First-principles data

Task: estimate the HSE result for the vacancy–W complex (VIn–WIn) in InGaZnO4 (P2/m, No. 10) (Ga and Zn ordered in rows, charge +2, spin 1, on the In site with 6 O at a mean 2.19 Å and the In site with 6 O at a mean 2.19 Å, about C2 symmetry, nucleus: O with 2 Ga at 1.87 to 2.20 Å and 2 Zn at 1.97 Å, 2.94 Å from the atom with the most spin, mean of 2 alike).
Answer: ¹⁷O principal hyperfine coupling constant (smallest in magnitude) 0.40 MHz, intermediate-magnitude principal value of the ¹⁷O hyperfine tensor 0.55 MHz, ¹⁷O A-tensor eigenvalue of largest magnitude -6.47 MHz and core spin-polarisation contribution to A_iso(¹⁷O) 1.84 MHz

Q: What does PBEsol ΔSCF on r2SCAN+rVV10 geometries give for an F atom (bonded to 2 W of the surface; one of 2 alike) of reacted hexafluorobutadiene (split into 3 × F (on W) and C4F3 (on W)) on W(110) (clean surface) (coverage 0.88 × 10¹⁴ cm⁻²) (remark: not checked against measurements; other products may be lower)?
A: The F 1s core-electron binding energy (CEBE) shift vs. isolated C4F6 (F attached to C, 1.31 Å from the adjacent heavy atom), with the work function of the surface without adsorbate added is -5.54 eV.

Task: estimate the HISS result for V_O near the a-Al2O3/a-InGaZn4O7 interface (0.2 Å into the amorphous Al2O3 from interface 1, total charge +1, reaction: H in the O vacancy → the vacancy + H on a nearby anion) (remark: one path at one site in one model; may include a change elsewhere in the stack; not checked against measurements).
Answer: energy barrier from the initial state to the transition state 1.54 eV, back-reaction barrier, E_b,rev 1.28 eV and reaction energy ΔE_r (E_FS − E_IS) 0.26 eV

Task: estimate the ωB97M-V//r2SCAN+rVV10 result for the reaction SiH2Cl2 → SiH2Cl* + Cl* on amorphous Al2O3 surface with an OH density of 7.2 nm⁻² (lateral cell area: 1.11 nm²) (remark: r2SCAN+rVV10 missed its lab check on barriers; includes a surface proton's move; one patch of a glass that a learned potential made; other bonds change too; the slab has a lower form).
Answer: barrier height measured from the adsorbed state 0.48 eV

Task: estimate the PBEsol (partly with r2SCAN force constants) + T-matrix and Boltzmann transport result for interstitial B in zinc-blende GaAs (F-43m) (charge +1, no free-carrier scattering, 1e20 defects/cm³) (remark: the same calculation in r2SCAN missed its lab check on dopants that give free carriers; the defect's scattering is probably a little low; from a small supercell, whose images affect the defect strongly).
Answer: relative lowering of the 300 K lattice thermal conductivity 48 % and defect contribution to the thermal resistivity at room temperature 25 m K/kW

Task: estimate the rev-vdW-DF2 on r2SCAN+rVV10 geometries result for the reaction Hf-O + HF → Hf-F + H-O of one molecule with one Hf-O bond in vitreous HfAl2O5 (at one 2.12 Å bond chosen for a low-lying TS, where the attacked Hf has 6 O neighbors and the leaving O has 2 Al and 1 Hf, at 100° and 106° to the bond) (remark: the same calculation in r2SCAN+rVV10 missed its lab check on reaction energies; a learned potential made the glass; the search is unsure in glasses with a metal; the molecule falls apart with no barrier; the attacked bond doesn't fully break).
Answer: energy change on reaction, starting from the free gas and the gas-free glass (negative when favoured) -0.40 eV

Q: What does HSE06-D3(BJ)//r2SCAN+rVV10 give for the reaction SiH2Cl* → SiH2* + Cl* (decomposition of an adsorbed fragment; the group's Cl moves to a surface Si atom that is three or more bonds from its site, and its Si atom bonds to a surface Si atom that is two bonds from its site) at the two atoms of one dimer (Si-SiH2Cl and Ge-Cl) on Si(001) 2×1 surface without co-adsorbates (2.36 nm² slab cell) (remark: r2SCAN+rVV10 missed its lab check on barriers; a lower path may exist; a state with two lone dangling bonds may have a lower, spin-polarized form)?
A: The ΔE‡ is 0.64 eV and the reverse barrier height E_b,rev is 1.18 eV.

Q: What does LAK give for D022 TaPd3 (I4/mmm) (remark: not checked against measurements)?
A: The ballistic conductance per unit area across the (001) plane is 0.442 ×10¹⁵ S/m², the ballistic conductance per unit area across the (100) plane is 0.509 ×10¹⁵ S/m², the ballistic conductance per unit area across the (110) plane is 0.551 ×10¹⁵ S/m², the ballistic conductance per unit area across the (101) plane is 0.496 ×10¹⁵ S/m², the ballistic conductance per unit area across the (111) plane is 0.539 ×10¹⁵ S/m² and the average Sharvin conductance per unit area over all plane orientations is 0.504 ×10¹⁵ S/m².